Computed values

## Sn2PbSi in Pmm2, +2.25% uniaxial strain along [010], other dimensions held
PBE+D3 results
density of states within about 0.2 eV of the Fermi level: 0.103 states/eV per atom